DFT results

When Y₃NiPt₂In₃ in P6̄2m, #189 is calculated with r2SCAN, the Ni–In nearest-neighbor distance is 2.66 Å, the Pt–In nearest-neighbor distance is 2.93 Å and the Y–Pt nearest-neighbor distance is 2.97 Å.

When Na₂YNpTe₄ in P2/m, #10 is calculated with HSE06, the calculated energy band gap is 1.66 eV.

We ran r2SCAN on Gd₂Cu₂Tl in Cmmm, #65 and found that its average Bader volume of Gd is 19.3 Å^3, its average Bader volume of Cu is 19.1 Å^3 and its average Bader volume of Tl is 33.2 Å^3.

When Ca₃AuAl₃Si₂ in P6̄2m, #189 is calculated with r2SCAN, the ΔE_f is -0.60 eV atom⁻¹.

We ran r2SCAN on Ba₃Ir₂Zn₇ in I4/mmm, #139 and found that its Ir–Zn nearest-neighbor distance is 2.39 Å and its Ba–Zn nearest-neighbor distance is 3.43 Å.

We ran r2SCAN on YNi₂Si₃ in I4/mmm, #139 and found that its atomic volume is 15.0 Å³ per atom.

When Ag₂Ta₃TeS₆ in Amm2, #38 is calculated with r2SCAN, the Fermi-level density of states is 0.28 per eV per atom.

When Hg₂SnBr₆ in P1̄, #2 is calculated with r2SCAN+rVV10, the in-plane effective electron mass m*_e,∥ is 0.78 m₀, the electron density-of-states effective mass is 2.0 m₀, the effective density of states at the conduction band edge at 300 K is 7.4e+19 cm⁻³, the energy of the next conduction band above the lowest one is 0.21 eV, the m_h* is 1.8 m₀ and the in-plane m_h* is 1.4 m₀.

We ran r2SCAN on NdMgSi2 in I41/amd (remark: metallic, and in good metals electrons carry most of the heat) and found that its ratio of bulk modulus to shear modulus is 1.37, its longitudinal elastic wave velocity (v_l) is 5.87 km/s, its shear sound velocity is 3.57 km/s, its Debye sound velocity v_D is 3.94 km/s, its characteristic Debye temperature Θ is 427 K and its κ_ph,min is 0.96 W/m·K.

When beta-MnS in F4̄3m, #216 is calculated with r2SCAN, the CBM effective mass is 1.20 m₀.

When Na₃PaS₄ in P2/c, #13 is calculated with r2SCAN, the valence-band separation E_v1 − E_v2 is 0.00 eV.

We ran r2SCAN on Pa₄OsRh₃ in Pmm2, #25 and found that its ω_p is 4.23 eV, its √⟨v_F²⟩ is 3.63 ×10⁵ m/s, its product of electrical resistivity ρ and carrier mean free path λ is 11.0 ×10⁻¹⁶ Ω m², its ħω_p,min is 3.08 eV, its max. plasma freq. is 5.00 eV and its best-axis ρλ is 8.34 ×10⁻¹⁶ Ω m².

When C14H10IN in Cc is calculated with r2SCAN+rVV10, the electron effective mass m_e* at 14° to [101̄] is 4.4 m₀, the electron effective mass m_e* at 4° to [101] is 5.5 m₀ and the conduction-band effective mass along b is 36 m₀.

When Ba₂FeOsO₆ in R3̄m, #166 is calculated with r2SCAN+U, the magnetisation μ_0M is 0.17 T.

We ran r2SCAN on LaYbOs2Si2 in P4mm and found that its 5d orbital population per La atom (occupied states) is 2.2, its DOS-weighted average of E − E_F over occupied La 5d states is -2.25 eV, its 4f orbital population per La atom (occupied states) is 0.2, its DOS-weighted average of E − E_F over occupied La 4f states is -1.74 eV, its 5d orbital population per Yb atom (occupied states) is 1.7 and its DOS-weighted average of E − E_F over occupied Yb 5d states is -3.47 eV.

We ran r2SCAN+U on Ni₂Fe₃Cr(PO₄)₆ in R3, #146 and found that its magnetic moment on the chromium atom is 1.48 μB.

We ran r2SCAN on Sr₂ZnTiS₅ in Cmc2₁, #36 and found that its m_e* along a is 0.34 m₀ and its electron m* (∥ c) is 3.4 m₀.

When Ba2Pt4Ga3Sb in P-4m2 is calculated with r2SCAN, the Pt–Ga nearest-neighbor distance is 2.59 Å, the Pt–Sb nearest-neighbor distance is 2.66 Å and the Ba–Pt nearest-neighbor distance is 3.38 Å.

When PbReO4Cl in Pmn21 is calculated with r2SCAN, the modulus of rigidity is 14.6 GPa, the E is 36.7 GPa, the ν is 0.25, the volumetric mass density is 6.71 g cm⁻³, the B is 22.7 GPa and the universal anisotropy index (5G_V/G_R + K_V/K_R − 6) is 0.86.

When CsSi₃As₃ in Pbam, #55 is calculated with r2SCAN+rVV10, the average Bader volume of Cs is 37.7 Å^3, the average Bader volume of Si is 15.7 Å^3 and the average Bader volume of As is 35.5 Å^3.

When RbSrSbCl6 in P312 is calculated with r2SCAN+rVV10, the absolute value of eQV_zz/h at the strontium nucleus is 18.0 MHz, the highest-frequency Sr NQR line is 2.99 MHz, the principal component of the electric field gradient at the antimony site is 0.24 ×10²¹ V/m², the asymmetry parameter η of the Sb EFG tensor is 0.00, the absolute value of eQV_zz/h at the antimony nucleus is 3.16 MHz and the highest-frequency Sb NQR line is 0.948 MHz.

When CaSc4Sb5 in Immm is calculated with r2SCAN+rVV10, the average net Bader charge per Ca atom is 1.37 e, the average net Bader charge per Sc atom is 1.59 e and the average net Bader charge per Sb atom is -1.54 e.

We ran r2SCAN+rVV10 on Ba₃GeSe₄ in Pm, #6 and found that its average net Bader charge per Ba atom is 1.43 e, its average net Bader charge per Ge atom is 0.61 e and its average net Bader charge per Se atom is -1.23 e.

When LaPdSnGe in Cmcm, #63 is calculated with r2SCAN, the principal component of the electric field gradient at the lanthanum site is 3.58 ×10²¹ V/m², the asymmetry parameter η of the La EFG tensor is 0.66, the absolute value of eQV_zz/h at the lanthanum nucleus is 17.8 MHz, the highest-frequency La NQR line is 3.64 MHz, the principal component of the electric field gradient at the tin site is 8.02 ×10²¹ V/m² and the asymmetry parameter η of the Sn EFG tensor is 0.20.

We ran r2SCAN+rVV10 on SbI₅Cl₆ in P1̄, #2 and found that its valence-band separation E_v1 − E_v2 is 0.10 eV.

When Cs3Pd2Cl7 in I4/mmm is calculated with r2SCAN+rVV10, the ΔE to next VB (same spin) is 0.00 eV.

We ran r2SCAN+rVV10 on TbNpPo₄ in Imm2, #44 and found that its Np spin moment magnitude (with SOC, without 4f moments) is 3.62 μB and its net spin magnetisation M_spin of the non-4f electrons with SOC is 3.55 μB per formula unit.

When Ca₃MgAg₄ in P4/mmm, #123 is calculated with r2SCAN (remark: metallic, and in good metals electrons carry most of the heat), the ratio of bulk modulus to shear modulus is 2.66, the longitudinal elastic wave velocity (v_l) is 3.65 km/s, the shear sound velocity is 1.83 km/s, the Debye sound velocity v_D is 2.05 km/s, the characteristic Debye temperature Θ is 213 K and the κ_ph,min is 0.50 W/m·K.

We ran r2SCAN+U on CePO4 in P6222 and found that its average Bader volume of Ce is 18.0 Å^3, its average Bader volume of P is 2.8 Å^3 and its average Bader volume of O is 16.2 Å^3.

We ran r2SCAN on Mg₃PtGa₃Si₂ in P6̄2m, #189 and found that its average net Bader charge per Mg atom is 1.62 e, its average net Bader charge per Pt atom is -1.98 e, its average net Bader charge per Ga atom is 0.12 e and its average net Bader charge per Si atom is -1.63 e.

When LaCoCu in P2₁/c, #14 is calculated with r2SCAN, the principal component of the electric field gradient at the lanthanum site is -6.68 ×10²¹ V/m², the asymmetry parameter η of the La EFG tensor is 0.81, the absolute value of eQV_zz/h at the lanthanum nucleus is 33.3 MHz, the highest-frequency La NQR line is 6.63 MHz, the principal component of the electric field gradient at the cobalt site is 2.44 ×10²¹ V/m² and the asymmetry parameter η of the Co EFG tensor is 0.16.

When CaY2Ni9 in R-3m is calculated with r2SCAN, the magnetic moment per atom is 0.19 μ_B/atom.